{"formula": "Be₂Re", "case": "film, in (10-10) orientation,, ca. 11 Å thick, outermost beryllium exchanged for gallium", "xc": "r²SCAN", "E_vac − E_F [eV]": 4.49}